Computed values

Co9O (space group P-3m1, No. 164) was studied in DFT (PBE), where its net magnetic moment μ equals 1.32 Bohr magnetons per atom. Pb2Li7 (space group P-3m1, No. 164) was studied in DFT (PBE), where its net magnetic moment μ equals 0.00 Bohr magnetons per atom.